Compound, Case, Functional, Remark, O K-edge absorption threshold (taken at a cross-section of 0.25 Mb) [eV], "O K-edge XAS intensity-weighted average energy (IWAE, 528–548 eV) [eV]", Oxygen K-edge absorption peak energy (1st of 4 peaks) [eV], Energy of the 2nd of 4 maxima in the oxygen K-edge X-ray absorption spectrum [eV], O K-edge photoabsorption peak location (no. 3 of 4) [eV], 4th peak energy in O K-XANES (of 4 peaks) [eV]
InGaZnO4 with an amorphous structure, "O atom (neighbours Zn at 1.87 Å (which has 4 O), Zn at 1.97 Å (5 O), In at 2.04 Å (6 O)), defect-free, quenched sample 7, 1 eV broadening, energy scale calibrated to ZnO's measured peak", r2SCAN with half a core hole, such values missed their lab check; a learned potential made the glass, 531.42, 538.69, 533.1, 535.8, 537.6, 543.2